MgMn3SeTe3 (C2) was studied in PBEsol, where its mean bond length between the Se site and its 4 nearest neighbours equals 2.500 Å. Cd₃Zn₃Se₂Te₄ (Cm) was studied in r2SCAN, where its mean bond length between the Se site and its 4 nearest neighbours equals 2.612 Å.